AlGaTiO5 (space group Cmc21)
functional: MACE-MPA-0 (machine-learned potential)
aggregate shear-wave velocity VS: 4.106 km s⁻¹
Debye temperature derived from elastic moduli: 614.2 K

Sc4MoAl3 (space group I4/mmm), Ti substituting for Sc, 25% Ti
functional: HSE03
density of electronic states g(E) within roughly 0.4 eV on either side of the Fermi level: 0.388 states/eV per atom